PBEsol on HSE06 geometries predicts that a lanthanum–copper defect pair (La(Al)–Cuᵢ) in corundum (aluminium oxide) (charge 0, spin 1/2, about C1 symmetry, nucleus: Al with 5 O at 1.81 to 1.99 Å and 1 Cu at 2.17 Å, 2.17 Å from the atom with the most spin) (remark: this charge is never the stable one; the isotropic part lacks core polarization) has an isotropic ²⁷Al hyperfine coupling a of 431 MHz and an axial ²⁷Al hyperfine coupling b (A∥ = a + 2b) of 19.2 MHz.
HSE predicts that a carbon–carbon defect pair (C(N)–C(N)) in aluminum nitride (AlN) (charge -1, spin 1/2, about Cs symmetry, nucleus: Al with 3 N at 1.90 to 1.91 Å and 1 C at 1.96 Å, 4.71 Å from the atom with the most spin) (remark: the isotropic part lacks core polarization) has an isotropic ²⁷Al hyperfine coupling a of 65.8 MHz and an axial ²⁷Al hyperfine coupling b (A∥ = a + 2b) of 10.3 MHz.